Compound & Space group & Case & Theory & Remark & Calculated electronic band gap [eV] & measured \\
\hline
monoclinic ordered GeS0.25Te0.75 & Pm, no. 6 & +2.25% equibiaxial strain in (001) & HSE06@PBE & - & 0.73 & - \\
trigonal KZnErH6 & P3m1, no. 156 & - & PBEsol & not the ground state & 0.00 & - \\
AlN & P63/mmc & +1.5% uniaxial strain along [11-20] & PBEsol & - & 4.65 & unstrained AlN (wurtzite, P63mc): band gap 6.2 eV (298 K) \\
SnHgSeTe & - & sheet, +2.25% biaxial strain in its plane & LDA & - & 0.38 & - \\
WAg & Cmme & - & MS2 & - & 0.00 & - \\
rhombohedral Y3AlO6 & R3, no. 146 & fixed In3AlO6 cell & PBEsol & - & 5.03 & - \\
Be2YN2Cl & P-6m2 & - & HSE06@PBE & - & 2.36 & - \\
VS2 & - & sheet & r2SCAN & doubtful: the gap is so narrow that the bands may be crossed or inverted & 0.13 & - \\
orthorhombic InGaAlSb3 & Imm2, no. 44 & - & HSE06@PBE & - & 0.88 & - \\
tetragonal BaFCl & P4/nmm, no. 129 & fixed PbFCl cell & HSE06@PBE & - & 6.49 & - \\
monoclinic ordered Ga0.25Al0.75As0.25Sb0.75 & Cm, no. 8 & - & GW (G₀W₀@PBE) & - & 1.15 & - \\
tetragonal In2BAlN4 & I-4, no. 82 & - & HSE06 & - & 2.54 & - \\